DFT results

Compound & Space group & Case & Method & Result & measured \\
\hline
SnSTe & P3m1 & 4 GPa & r2SCAN+rVV10 & DOS near E$_F$ (about ±0.4 eV) 0.324 states/eV per atom & - \\
Hf$_2$SrBaO$_6$ & Fm$\bar{3}$m & biaxially strained by -0.5% in the (111) plane & PBE & lattice parameter a 8.354 Å; calculated density 7.723 g cm⁻³; nearest-neighbor distance averaged over all atoms 2.260 Å; d$_{min}$(Hf–first shell) 2.089 Å; longest Hf bond length in the first coordination shell 2.089 Å; ε$_{zz}$ (z normal to the (111) plane) 0.382 % & - \\
ZnHg$_2$Te$_3$ & I$\bar{4}$m2 & - & PET-MAD-S 1.6 (machine-learned potential) & atomic volume 33 Å³ per atom & - \\
LiMgN & Pnma & - & PBEsol & atomic volume 10 Å³ per atom & - \\
copper dialuminide & Fm$\bar{3}$m & keeping the AuAl$_2$ lattice & WC & DOS near E$_F$ (about ±0.2 eV) 0.339 states/eV per atom; avg. Fermi velocity v$_F$ 10.68 10⁵ m/s & - \\
CoRu$_3$ & P$\bar{6}$m2 & biaxially strained by +2% in the (0001) plane & LDA & calculated E$_{gap}$ 0.0 eV & - \\
Al$_3$YN$_4$ & Pm$\bar{3}$m & - & PBE & calculated E$_{gap}$ 1.4 eV & - \\
plumbous bromide & P$\bar{3}$m1 & - & HSE06@PBE & calculated E$_{gap}$ 3.2 eV & PbBr2 (Pnma): band gap = 4.23 eV (from exciton spectrum) \\